DFT results

Within transition-state theory on HSE06-D3(BJ)//r2SCAN+rVV10, the reaction [C5H7O2]* + WCl5 → Cl* + [C5H7O2]WCl4* at a full inhibitor layer of acetylacetone (enol) (bound by Hacac + OH* → C5H7O2* + H2O; 3.6 per nm²), less one molecule per cell, on amorphous Al2O3 surface with an OH density of 7.2 nm⁻² (1.11 nm² slab cell, gas phase at 10 Pa) (remark: not checked against measurements; a surface atom is drawn up, over an unknown barrier; from a constrained structure, not a true saddle; includes a rearrangement of the surface; one patch of a glass that a learned potential made; the product can fall back, so it assumes a further step that takes 1 s; the slab has a lower form; with estimated vibrations) is found to have a lg(r_net / s⁻¹) per site, competing pathways excluded, T = 250 °C of 0.5, a lg(r_net / s⁻¹) per site, competing pathways excluded, T = 400 °C of -2.7 and a lg(r_net / s⁻¹) per site, competing pathways excluded, T = 550 °C of -4.8.

The reaction HfCp2Cl2 → C10H9Cl2Hf* + H* (by C-H scission; HfCp2Cl2 = dichlorobis(cyclopentadienyl)hafnium) at a full inhibitor layer of aniline (bound by aniline → C6H6N* + ½ H2; 2.7 per nm²), less one molecule per cell, on pristine W(110) (1.48 nm² slab cell, gas phase at 10 Pa) was studied in transition-state theory on r2SCAN+rVV10 (remark: not checked against measurements; assumes that the H is carried off; with estimated vibrations), where its lg(r_net / s⁻¹) per site, competing pathways excluded, T = 150 °C equals 4.1, its lg(r_net / s⁻¹) per site, competing pathways excluded, T = 250 °C equals 4.1 and its lg(r_net / s⁻¹) per site, competing pathways excluded, T = 350 °C equals 4.0.

The reaction CoCp(CO)2 → Co(CO)2* + C5H5* (CoCp(CO)2 = dicarbonyl(cyclopentadienyl)cobalt) at a full inhibitor layer of butanethiol (bound by BuSH → C4H9S* + ½ H2; 6.1 per nm²) on bare Co(0001) (1.47 nm² cell, gas at 10 Pa) was studied in transition-state theory on r2SCAN+rVV10 (remark: not checked against measurements; from a constrained structure, not a true saddle; the final products' energy is unknown; the inhibitors move aside, over an unknown barrier; the top may be a constrained point on the way into the layer; with estimated vibrations), where its lg(r_net / s⁻¹) per site, competing pathways excluded, T = 150 °C equals -41.1, its lg(r_net / s⁻¹) per site, competing pathways excluded, T = 250 °C equals -33.5 and its lg(r_net / s⁻¹) per site, competing pathways excluded, T = 350 °C equals -28.3.

The reaction Ru(EtCp)2 → C14H17Ru* + H* (by C-H scission, on the surface's metal atoms; Ru(EtCp)2 = bis(ethylcyclopentadienyl)ruthenium) at a full inhibitor layer of p-toluidine (bound by toluidine → C7H8N* + ½ H2; 5.6 per nm²) on pristine (100) surface of TiN (1.78 nm² slab cell, gas phase at 10 Pa) was studied in transition-state theory on optB88-vdW//r2SCAN+rVV10 (remark: not checked against measurements; a surface atom is drawn up, over an unknown barrier; from a constrained structure, not a true saddle; its electronic state is in doubt; the final products' energy is unknown; with estimated vibrations), where its lg(r_net / s⁻¹) per site, competing pathways excluded, T = 150 °C equals -77.7, its lg(r_net / s⁻¹) per site, competing pathways excluded, T = 250 °C equals -63.0 and its lg(r_net / s⁻¹) per site, competing pathways excluded, T = 350 °C equals -53.0.

The reaction [C5H13O2Si]* + MoCl5 → Cl* + [C5H13O2Si]MoCl4* at a full inhibitor layer of trimethoxy(propyl)silane (bound by Si(nPr)(OMe)3 + H* → SiC5H13O2* + CH4O; 2.5 per nm²) on amorphous HfO2 with 6.7 OH per nm² (1.19 nm² cell, gas at 10 Pa) was studied in transition-state theory on r2SCAN+rVV10 (remark: not checked against measurements; an unconfirmed saddle; its electronic state is in doubt; one patch of a glass that a learned potential made; the product can fall back, so it assumes a further step that takes 1 s; with estimated vibrations), where its lg(r_net / s⁻¹) per site, competing pathways excluded, T = 250 °C equals -17.8, its lg(r_net / s⁻¹) per site, competing pathways excluded, T = 400 °C equals -16.9 and its lg(r_net / s⁻¹) per site, competing pathways excluded, T = 550 °C equals -16.3.

Within transition-state theory on r2SCAN+rVV10, the reaction O-H* + Zr(NMe2)4 → O-Zr(NMe2)3* + HNMe2 (Zr(NMe2)4 = tetrakis(dimethylamido)zirconium) at a full inhibitor layer of butanethiol (bound by BuSH + OH* → C4H9S* + H2O; 3.0 per nm²), less one molecule per cell, on monoclinic ZrO2(-111), hydroxylated (4.5 bridging OH per nm²) (1.33 nm² slab cell, gas phase at 10 Pa) (remark: not checked against measurements; an unconfirmed saddle; other bonds change too; with estimated vibrations) is found to have a lg(r_net / s⁻¹) per site, competing pathways excluded, T = 150 °C of 4.1, a lg(r_net / s⁻¹) per site, competing pathways excluded, T = 250 °C of 2.4 and a lg(r_net / s⁻¹) per site, competing pathways excluded, T = 350 °C of 0.7.

The reaction C4H7O2* + H2 → nPrCOOH + H* at a full inhibitor layer of butanoic acid (bound by nPrCOOH → C4H7O2* + ½ H2; 6.3 per nm²) on pristine Ru(0001) (1.57 nm² slab cell, gas phase at 10 Pa) was studied in transition-state theory on r2SCAN+rVV10 (remark: this method missed its lab check on layers' densities and losses), where its lg(r_net / s⁻¹) per site, competing pathways excluded, T = 150 °C equals -10.9, its lg(r_net / s⁻¹) per site, competing pathways excluded, T = 250 °C equals -6.9, its lg(r_net / s⁻¹) per site, competing pathways excluded, T = 350 °C equals -4.2 and its lg(r_net / s⁻¹) per site, competing pathways excluded, T = 450 °C equals -2.3.

The reaction RuCpEt(CO)2 → Ru(C5H5)(CO)2* + Et* (RuCpEt(CO)2 = dicarbonyl(cyclopentadienyl)(ethyl)ruthenium) on w-CoO(0001) with a bridging OH density of 5.7 × 10¹⁴ cm⁻² (Co native oxide model) (1.40 nm² slab cell, gas phase at 10 Pa) was studied in transition-state theory on rev-vdW-DF2//r2SCAN+rVV10 (remark: this method missed its lab check on sticking probabilities; a lower path may exist; the product can fall back, so it assumes a further step that takes 1 s; the saddle may be that of another motion; this method nearly closes the oxide's gap; with estimated vibrations), where its lg(r_net / s⁻¹) per site, competing pathways excluded, T = 150 °C equals -17.3, its lg(r_net / s⁻¹) per site, competing pathways excluded, T = 250 °C equals -16.8, its lg(r_net / s⁻¹) per site, competing pathways excluded, T = 350 °C equals -16.5 and its lg(r_net / s⁻¹) per site, competing pathways excluded, T = 450 °C equals -16.3.

The reaction MoO2Cl2 → MoOCl2* + O* at a full inhibitor layer of aniline (bound by aniline → C6H6N* + H*; 2.7 per nm²), less one molecule per cell, on bare NiSi(010), in the setting Pnma, whose b is the shortest axis (1.13 nm² cell, gas at 10 Pa) was studied in transition-state theory on optB88-vdW//r2SCAN+rVV10 (remark: not checked against measurements; the product can fall back, so it assumes a further step that takes 1 s; the slab has a lower form; with estimated vibrations), where its lg(r_net / s⁻¹) per site, competing pathways excluded, T = 250 °C equals -4.4, its lg(r_net / s⁻¹) per site, competing pathways excluded, T = 400 °C equals -3.5 and its lg(r_net / s⁻¹) per site, competing pathways excluded, T = 550 °C equals -2.9.

The reaction Si3H8 → SiH2(SiH3)* + SiH3* (opening one of the surface's Si-Si bonds) on H/Si(110) (1 H on each first-layer Si) (1.25 nm² slab cell, gas phase at 10 Pa) was studied in transition-state theory on rev-vdW-DF2//r2SCAN+rVV10 (remark: this method missed its lab check on sticking probabilities; with estimated vibrations), where its lg(r_net / s⁻¹) per site, competing pathways excluded, T = 150 °C equals -31.0, its lg(r_net / s⁻¹) per site, competing pathways excluded, T = 250 °C equals -25.2, its lg(r_net / s⁻¹) per site, competing pathways excluded, T = 350 °C equals -21.2 and its lg(r_net / s⁻¹) per site, competing pathways excluded, T = 450 °C equals -18.8.

The reaction C5H14NSi* → CH2* + C4H12NSi* at a full inhibitor layer of (dimethylamino)trimethylsilane (bound by SiMe3(NMe2) → SiC5H14N* + ½ H2; 2.0 per nm²) on pristine Rh(111) (supercell area of 0.99 nm²) was studied in transition-state theory on rev-vdW-DF2//r2SCAN+rVV10 (remark: r2SCAN+rVV10 missed its lab check on layers' densities and losses; faster ways of decomposing weren't searched; its electronic state is in doubt; r2SCAN+rVV10's magnetism here may be an artefact; the product can fall back, so it assumes a further step that takes 1 s; the products may lie far above their lowest places; with estimated vibrations), where its lg(r_net / s⁻¹) per site, competing pathways excluded, T = 150 °C equals 4.9, its lg(r_net / s⁻¹) per site, competing pathways excluded, T = 250 °C equals 3.8, its lg(r_net / s⁻¹) per site, competing pathways excluded, T = 350 °C equals 3.1 and its lg(r_net / s⁻¹) per site, competing pathways excluded, T = 450 °C equals 2.6.

The reaction C4H11O2Si* + H2 → C4H12O2Si + H* at a full inhibitor layer of butyltrihydroxysilane (bound by Si(nBu)(OH)3 + H* → SiC4H11O2* + H2O; 2.8 per nm²) on amorphous SiO2 surface with an OH density of 4.1 nm⁻² (1.45 nm² slab cell, gas phase at 10 Pa) was studied in transition-state theory on ωB97M-V//r2SCAN+rVV10 (remark: r2SCAN+rVV10 missed its lab check on layers' densities and losses; one patch of a glass that a learned potential made; the slab has a lower form), where its lg(r_net / s⁻¹) per site, competing pathways excluded, T = 150 °C equals -29.5, its lg(r_net / s⁻¹) per site, competing pathways excluded, T = 250 °C equals -23.3, its lg(r_net / s⁻¹) per site, competing pathways excluded, T = 350 °C equals -19.2 and its lg(r_net / s⁻¹) per site, competing pathways excluded, T = 450 °C equals -16.1.

The reaction [C6H6N]* + AlEt3 → Et* + [C6H6N]AlEt2 (AlEt3 = triethylaluminium) at a full inhibitor layer of aniline (bound by aniline → C6H6N* + ½ H2; 5.4 per nm²), less one molecule per cell, on pristine Cu(111) (1.48 nm² slab cell, gas phase at 10 Pa) was studied in transition-state theory on rev-vdW-DF2//r2SCAN+rVV10 (remark: not checked against measurements; a lower path may exist; from a constrained structure, not a true saddle; the final products' energy is unknown; with estimated vibrations), where its lg(r_net / s⁻¹) per site, competing pathways excluded, T = 150 °C equals -26.3, its lg(r_net / s⁻¹) per site, competing pathways excluded, T = 250 °C equals -21.6 and its lg(r_net / s⁻¹) per site, competing pathways excluded, T = 350 °C equals -18.4.

The reaction N-H* + Ru(EtCp)2 → N-Ru(EtCp)* + EtCpH (Ru(EtCp)2 = bis(ethylcyclopentadienyl)ruthenium) at a full inhibitor layer of phenol (bound by phenol → C6H5O* + H*; 1.7 per nm²) on amorphous Si3N4 surface with 4.3 NH2 nm⁻² and 4.3 NH nm⁻² (1.16 nm² slab cell, gas phase at 10 Pa) was studied in transition-state theory on optB88-vdW//r2SCAN+rVV10 (remark: not checked against measurements; its edge-sharing tetrahedra may be unusually reactive; one patch of a glass that a learned potential made; the slab has a lower form; with estimated vibrations), where its lg(r_net / s⁻¹) per site, competing pathways excluded, T = 150 °C equals -16.8, its lg(r_net / s⁻¹) per site, competing pathways excluded, T = 250 °C equals -13.5 and its lg(r_net / s⁻¹) per site, competing pathways excluded, T = 350 °C equals -11.5.

The reaction C6H9* + H2 → hexyne + H* at a full inhibitor layer of 3-hexyne (bound by hexyne → C6H9* + ½ H2; 3.0 per nm²) on pristine Pt(111) (1.67 nm² slab cell, gas phase at 10 Pa) was studied in transition-state theory on r2SCAN+rVV10 (remark: this method missed its lab check on layers' densities and losses; the loss may only thin the layer), where its lg(r_net / s⁻¹) per site, competing pathways excluded, T = 150 °C equals -9.3, its lg(r_net / s⁻¹) per site, competing pathways excluded, T = 250 °C equals -5.4, its lg(r_net / s⁻¹) per site, competing pathways excluded, T = 350 °C equals -2.9 and its lg(r_net / s⁻¹) per site, competing pathways excluded, T = 450 °C equals -1.2.

Within transition-state theory on HSE06-D3(BJ)//r2SCAN+rVV10, the reaction O-H* + HfCl4 → O-HfCl3* + HCl at a full inhibitor layer of butylphosphonic acid (bound by BuPO3H2 + OH* → PC4H10O3* + H2O; 1.4 per nm²) on amorphous WO3 slab with a surface OH density of 4.1 per nm², modeling the native oxide on tungsten (1.46 nm² slab cell, gas phase at 10 Pa) (remark: not checked against measurements; one patch of a glass that a learned potential made; with estimated vibrations) is found to have a lg(r_net / s⁻¹) per site, competing pathways excluded, T = 150 °C of 3.8, a lg(r_net / s⁻¹) per site, competing pathways excluded, T = 250 °C of 3.9 and a lg(r_net / s⁻¹) per site, competing pathways excluded, T = 350 °C of 3.4.

The reaction Ru(tmm)(CO)3 → Ru(CO)3* + tmm* (Ru(tmm)(CO)3 = tricarbonyl(trimethylenemethane)ruthenium) on pristine (110) surface of NiAl (0.92 nm² slab cell, gas phase at 10 Pa) was studied in transition-state theory on rev-vdW-DF2//r2SCAN+rVV10 (remark: this method missed its lab check on sticking probabilities; a higher saddle may lie on the way; the adsorbed molecule has a nearly broken bond; the product can fall back, so it assumes a further step that takes 1 s; the saddle covers only part of the step; the saddle may be that of another motion), where its lg(r_net / s⁻¹) per site, competing pathways excluded, T = 150 °C equals 4.2, its lg(r_net / s⁻¹) per site, competing pathways excluded, T = 250 °C equals 2.4, its lg(r_net / s⁻¹) per site, competing pathways excluded, T = 350 °C equals 0.0 and its lg(r_net / s⁻¹) per site, competing pathways excluded, T = 450 °C equals -1.8.

Within transition-state theory on rev-vdW-DF2//r2SCAN+rVV10, the reaction Ru(tmm)(CO)3 → Ru(tmm)(CO)2* + CO* (Ru(tmm)(CO)3 = tricarbonyl(trimethylenemethane)ruthenium) at a full inhibitor layer of butanal (bound by butanal → C4H7O* + ½ H2; 5.9 per nm²), less one molecule per cell, on pristine Mo(110) (1.54 nm² slab cell, gas phase at 10 Pa) (remark: not checked against measurements; a spectator ligand has slipped on or left its metal; from a constrained structure, not a true saddle; the inhibitors move aside, over an unknown barrier; the top may be a constrained point on the way into the layer; the top may be too high; with estimated vibrations) is found to have a lg(r_net / s⁻¹) per site, competing pathways excluded, T = 150 °C of -25.6 and a lg(r_net / s⁻¹) per site, competing pathways excluded, T = 250 °C of -21.2.

The reaction HfCl4 → HfCl3* + Cl* at a full inhibitor layer of aniline (bound by aniline → C6H6N* + H*; 3.6 per nm²), less one molecule per cell, on unpassivated (111)-oriented CoSi2 with a terminal Si-Co-Si trilayer (1.10 nm² slab cell, gas phase at 10 Pa) was studied in transition-state theory on r2SCAN+rVV10 (remark: not checked against measurements; an unconfirmed saddle; the product can fall back, so it assumes a further step that takes 1 s; with estimated vibrations), where its lg(r_net / s⁻¹) per site, competing pathways excluded, T = 150 °C equals 1.2, its lg(r_net / s⁻¹) per site, competing pathways excluded, T = 250 °C equals -0.3 and its lg(r_net / s⁻¹) per site, competing pathways excluded, T = 350 °C equals -2.4.

The reaction O-H* + Ru(tmm)(CO)3 → O-Ru(CO)3(tmm·H)* (Ru(tmm)(CO)3 = tricarbonyl(trimethylenemethane)ruthenium) at a full inhibitor layer of (dimethylamino)trimethylsilane (bound by SiMe3(NMe2) + H* → SiC3H9* + C2H7N; 2.3 per nm²) on hydroxylated rutile SnO2(110) carrying 4.7 terminal OH per nm² and 4.7 bridging OH per nm² (1.29 nm² slab cell, gas phase at 10 Pa) was studied in transition-state theory on optB88-vdW//r2SCAN+rVV10 (remark: not checked against measurements; from a constrained structure, not a true saddle; other bonds change too; sensitive to the slab's thickness; the final products' energy is unknown; with estimated vibrations), where its lg(r_net / s⁻¹) per site, competing pathways excluded, T = 150 °C equals -36.8, its lg(r_net / s⁻¹) per site, competing pathways excluded, T = 250 °C equals -29.9 and its lg(r_net / s⁻¹) per site, competing pathways excluded, T = 350 °C equals -25.2.